Computed values

Formula; Symmetry; Case; Theory; Remark; Result
InGaZnO4 in the amorphous state; -; "O atom (neighbours Ga at 1.86 Å (which has 4 O), In at 2.15 Å (6 O), In at 2.16 Å (5 O); 2.57 Å from the defect) at interstitial H (charge -1; as H on metal; nearest metals Zn at 1.7 Å, Ga at 1.7 Å, Ga at 3.1 Å, In at 3.4 Å and In at 3.4 Å)"; DFT (r2SCAN); "such values missed their lab check; a learned potential made the glass; usually not the lowest form at this charge; includes a lasting rearrangement of the glass"; "quadrupole coupling C_Q of ¹⁷O 3.80 MHz; field-gradient asymmetry η 0.45"
costibite cobalt antimony sulfide; -; r2SCAN structure, axes a < b < c; PBEsol + Boltzmann transport with a constant mean free path; "the same calculation in r2SCAN missed its lab check; it has a gap, or nearly one, in some functional, so may be no metal"; "apparent carrier density from the size of the mean Hall coefficient at 295 K 0.451 ×10²² cm⁻³; Hall mobility at 295 K per nm of mean free path 1.53 cm²/(V s)"
amorphous indium gallium zinc oxide with an atomic ratio of In:Ga:Zn = 1:3:6; -; "Ga atom (bonded to 4 O; 3.80 Å from the defect) at an O vacancy (charge +2; the missing O was bonded to 1 Ga and 3 Zn; nearest metals Zn at 2.0 Å, Zn at 2.5 Å, Zn at 2.7 Å, Ga at 2.8 Å and Ga at 3.1 Å)"; DFT (r2SCAN); "such values missed their lab check; a learned potential made the glass; includes a lasting rearrangement of the glass"; "quadrupole coupling C_Q of ⁷¹Ga -15.1 MHz; field-gradient asymmetry η 0.33"
dissociation of adsorbed SiH3OC(CH3)(CHC(CH3)(O)) into acac* and SiH3* on Ir(111); -; acac: acetylacetonate; harmonic transition-state theory on RPBE//rev-vdW-DF2; "the path may rise further; the barrier may be far too high, as the path may not begin at the reactant's lowest pose; it probably has a faster way to split; only an estimate, as no saddle converged; further bonds break past the saddle"; "log10 of the backward rate constant in s⁻¹ (300 °C, per site at unit coverages) 6.5; log10 of the reaction probability per collision from the gas (300 °C) -9.8"
reaction Co(acac)2(g) + 2 SiH3Cl(g) → CoSi2(s) + 2 CH3CCH(g) + 2 HCHO(g) + 2 CO(g) + 3 H2(g) + 2 HCl(g); -; acac: acetylacetonate; rev-vdW-DF2; this method missed its lab check, putting depositions too far uphill; "electronic reaction energy 8.18 eV; reaction free energy with each gas at 1 bar (200 °C) 1.79 eV; reaction free energy with each gas at 1 bar (300 °C) 0.63 eV; reaction free energy with each gas at 1 bar (400 °C) -0.52 eV"
O-site N at the (011) head-to-tail 90° domain boundary in ferroelectric Pca21 HfO2; -; a twin that exchanges b and c, by the operation (a,c,b), charge -1, defect at (0.25, 0.75, 0.25) of the non-polar parent's cell, O site 3-fold in one domain and 4-fold in the other, one defect per 74 Å² of wall, wall moving with oxygen staying in its cation tetrahedron; HSE06 on r2SCAN+rVV10 geometries; not checked against measurements; barrier for the same area of wall without the defect 0.060 eV
Al3Ni; Pnma, No. 62; jump of one host Al atom into a neighboring Al vacancy, 2.83 Å jump with fractional vector 0, -0.39, 0, from the 8d Al site to an equivalent one; DFT (r2SCAN); not checked against measurements; energy barrier 0.89 eV
electron-induced dipolar dissociation of gaseous TaCl4(NH2) into TaCl4⁺ and NH2⁻; -; -; PBE0-D3(BJ)//ωB97X-D3(BJ); not checked against measurements; thermochemical threshold energy at 0 K 10.17 eV
cristobalite-like germanium diselenide; I-42d, No. 122; interstitial B; r2SCAN+rVV10; "the spin is unsure; a lower state may be missing; the guest may have taken a host atom's site"; "unpaired electrons (charge +2) 1; unpaired electrons (charge +1) 0.0; local moment on the B atom (charge +2, in its PAW sphere) -0.01 μB"
SiO2 (amorphous, Si-CH3 surface density 4.1/nm²); -; reaction RuO4 → RuO4* (with its Ru=O added across a bond of the surface's Si, which opens), 1.45 nm² cell; r2SCAN+rVV10; "one patch of a glass that a learned potential made; the slab may have a lower form"; "Bader charge of the reacting Si atom at the transition state 3.23 e; Bader charge of the reacting Ru atom at the transition state 2.45 e"
t-ZrO2 (101) slab in vacuum (P42/nmc, 8 cation layers); -; indexed on a 3.6 × 3.6 × 5.2 Å cell, in-plane lattice relaxed, with areas as cut, bare; r2SCAN+rVV10; not checked against measurements; "effective coordination number in cation layer 1 (counted from the surface, mean of both faces) 6.4; effective coordination number in cation layer 2 (counted from the surface, mean of both faces) 7.1; effective coordination number in cation layer 3 (counted from the surface, mean of both faces) 6.9; effective coordination number in cation layer 4 (counted from the surface, mean of both faces) 6.8"
polar orthorhombic (Pca21) Hf0.5Zr0.5O2 with Pb on 9.38% of the cation sites and compensating vacancies on 4.69% of the O sites; -; stress-free, one quasi-random Zr15Hf14Pb3O61 cell, uniform polarization reversal with oxygen crossing the cation planes, through Pbcm; HSE06 on r2SCAN+rVV10 geometries; not checked against measurements; switching barrier 141.5 meV per formula unit
aqueous reaction of [GeF2(OH)3]⁻ with H2O to give [GeF2(OH)4]²⁻ and H⁺; -; -; ωB97M-V/SMD//B3LYP-D4 with 12 explicit outer waters; "this method missed its lab check; the method's mean absolute error on like measurements is 1.6 log units"; "pKa at 25 °C 9.7; standard Gibbs energy of reaction at 25 °C 55.1 kJ/mol"
the aqueous cleavage of the Hf-O bond of Hf(OH)3-OHf(OH)3 (a cluster model of HfO2) by HBr; -; 3 further explicit waters, etchant at 1 mol/L, its parts already together, a path on which the metal first binds the new group; PBE0-D3(BJ)/SMD//B3LYP-D4; "this method missed its lab check; includes the metal's uptake of water; the metal may hold too few waters; forms with a further bridge, which can be much lower, were left out"; "Gibbs energy of the reactant complex relative to the separated reactants (25 °C) -87.7 kJ/mol; Gibbs energy of the first transition state relative to the separated reactants (Hf-Br forms, 25 °C) -61.5 kJ/mol; Gibbs energy of the intermediate relative to the separated reactants (with the bond whole and a new group other than water on the metal, 25 °C) -101.8 kJ/mol; Gibbs energy of the second transition state relative to the separated reactants (Hf-O breaks, 25 °C) -52.5 kJ/mol; Gibbs energy of the product complex relative to the separated reactants (25 °C) -71.6 kJ/mol"
gaseous Sb(SiH3)2; -; name: bis(silyl)antimony; CCSD(T)//ωB97X-D3(BJ); not checked against measurements; "vertical ionization energy 8.20 eV; adiabatic ionization energy 7.96 eV; vertical electron affinity 1.93 eV; adiabatic electron affinity 2.08 eV; anion vertical detachment energy 2.24 eV"
TiN (titanium mononitride); Fm-3m, No. 225; Ni diffusing interstitially; HSE06 on r2SCAN geometries; "not checked against measurements; a hybrid on so coarse a k-mesh is unreliable in a metal"; migration barrier (in all three dimensions) 1.10 eV